| formula | symmetry | case | method | remark | result |
|---|---|---|---|---|---|
| zinc-blende Ge₀.₅Si₀.₅ | - | Ag substitutional on Si (Ag_Si) | r²SCAN with HSE06 band edges | - | highest stable charge 1 e |
| ScAl7N8 | Cm | interstitial Ru, an ordered alloy | HSE06 | a lower state may be missing; this method missed its lab check | highest stable charge 3 e; lowest stable charge -2 e |
| ordered Ge₀.₂₅Si₀.₇₅ | #115 | Ag substitutional on Si (Ag_Si), ordered alloy, 2g site coordinated by 2 Si and 2 Ge, mean distance 2.38 Å | HSE06 | this method missed its lab check | highest stable charge 1 e; lowest stable charge -1 e |
| MgO (magnesium monoxide) | - | Pd substitutional on Mg (Pd_Mg) | HSE06 | - | highest stable charge 2 e; lowest stable charge -2 e |
| AlN (aluminium nitride) | - | Sr substitutional on Al (Sr_Al) | HSE06 | a charge may not be stable; a lower state may be missing; a further charge may be stable; not checked against measurements | highest stable charge 2 e |
| Pb2ZrTiO6 | R3m | W on Pb's site, on the 3a site with 9 O neighbours at a mean 2.77 Å | r²SCAN with HSE06 band edges | a further charge may be stable | highest stable charge 4 e |
| cubic CeO2 | - | Ge incorporated on the Ce sublattice | r²SCAN with HSE06 band edges | a further charge may be stable | highest stable charge 4 e; lowest stable charge 0.00 e |
| beta-carborundum | - | Fe substitutional on C (Fe_C) | DD-RSH-CAM | a further charge may be stable; this method missed its lab check | highest stable charge 3 e; lowest stable charge 0.00 e |
| α-tellurium(IV) oxide | #92 | P substitutional on Te (P_Te) | HSE06 | not checked against measurements | highest stable charge 1 e; lowest stable charge -1 e |
| GaAl7N8 | Cm | interstitial Ru, an ordered alloy | HSE06 | a lower state may be missing; this method missed its lab check | highest stable charge 3 e; lowest stable charge -2 e |
| ordered In₀.₇₅Al₀.₂₅As | #215 | Ta substitutional on Al (Ta_Al), chemically ordered alloy | r²SCAN+rVV10 with HSE06 band edges | - | highest stable charge 2 e; lowest stable charge 0.00 e |
| FeSi-type ruthenium monosilicide | - | Sn substitutional on Si (Sn_Si) | DD-RSH-CAM | a further charge may be stable; this method missed its lab check | highest stable charge 0.00 e |
| Si₂ON₂ (disilicon dinitride oxide) | #36 | interstitial H atom (Hᵢ) | DD-RSH-CAM | a lower state may be missing; this method missed its lab check | highest stable charge 1 e; lowest stable charge -1 e |
| tungstenite (tungsten(IV) sulfide) | #194 | Br substitutional on S (Br_S) | DD-RSH-CAM | this method missed its lab check | highest stable charge 1 e; lowest stable charge 0.00 e |
| monoclinic zirconium(IV) oxide | - | interstitial As atom (Asᵢ) | r²SCAN with HSE06 band edges | a lower state may be missing | highest stable charge 5 e; lowest stable charge -3 e |
| rutile titanium(IV) oxide | #136 | Gd substitutional on Ti (Gd_Ti) | r²SCAN with HSE06 band edges | this method missed its lab check | highest stable charge 1 e; lowest stable charge -1 e |
| rhombohedral dibismuth tritelluride | #166 | interstitial C atom (Cᵢ) | DD-RSH-CAM | a lower state may be missing; a charge may not be stable; a further charge may be stable; this method missed its lab check | highest stable charge 4 e; lowest stable charge -2 e |
| Al₇BN₈ | #8 | Na substitutional on B (Na_B), chemically ordered alloy | HSE06 | - | highest stable charge 1 e; lowest stable charge -2 e |
| ordered In₀.₁₂₅Al₀.₈₇₅N | #8 | Co substitutional on Al (Co_Al), chemically ordered alloy, 4b site, 4 N neighbors, mean bond length 1.89 Å | DD-RSH-CAM | this method missed its lab check | highest stable charge 1 e; lowest stable charge -1 e |
| HfO2 | Pca21 | Bi on Hf's site | r²SCAN with HSE06 band edges | a further charge may be stable; this method missed its lab check | highest stable charge 1 e; lowest stable charge -1 e |
| zircon (ZrSiO₄) | - | Bi substitutional on Zr (Bi_Zr) | DD-RSH-CAM | this method missed its lab check | highest stable charge 1 e; lowest stable charge -1 e |
| tetragonal germanium(IV) oxide | - | N substitutional on O (N_O) | HSE06 | not checked against measurements | highest stable charge 0.00 e; lowest stable charge -1 e |
| YAG (Y3Al5O12) | Ia-3d | interstitial Mo | DD-RSH-CAM | a lower state may be missing; a further charge may be stable; the carriers may be the host's own; a charge may not be stable; this method missed its lab check | highest stable charge 6 e |
| tetragonal PbTiO3 | P4mm | Sb on Pb's site | r²SCAN with HSE06 band edges | a charge may not be stable; a further charge may be stable; this method missed its lab check | highest stable charge 3 e |
| alpha-diarsenic tritelluride | #12 | Si substitutional on As (Si_As), Wyckoff letter i, multiplicity 4, bonded to 6 Te, mean bond length 2.87 Å | DD-RSH-CAM | this method missed its lab check | highest stable charge 1 e; lowest stable charge -1 e |
| InP (indium monophosphide) | - | Se substitutional on P (Se_P) | HSE06 | this method missed its lab check | highest stable charge 1 e; lowest stable charge 0.00 e |
| GaAs (gallium monoarsenide) | - | interstitial Ru atom (Ruᵢ) | DD-RSH-CAM | a lower state may be missing; a charge may not be stable; this method missed its lab check | highest stable charge 2 e |
| rhombohedral moly disulfide | - | Si substitutional on S (Si_S), Wyckoff 3a site, 3-fold coordinated by Mo, mean neighbour distance 2.40 Å | r²SCAN+rVV10 with HSE06 band edges | a lower state may be missing; a further charge may be stable | highest stable charge 0.00 e; lowest stable charge -2 e |
| ordered InAs₀.₂₅P₀.₇₅ | #215 | F substitutional on P (F_P), chemically ordered alloy | HSE06 | - | highest stable charge 2 e; lowest stable charge 0.00 e |
| C-type dysprosium sesquioxide | - | interstitial Al atom (Alᵢ) | r²SCAN with HSE06 band edges | a lower state may be missing; a further charge may be stable | highest stable charge 3 e; lowest stable charge 2 e |
| α-aluminium trifluoride | - | interstitial H atom (Hᵢ) | HSE06 | - | highest stable charge 1 e; lowest stable charge -1 e |
| GeAsSe | #52 | B substitutional on Se (B_Se) | HSE06 | a further charge may be stable | highest stable charge 1 e |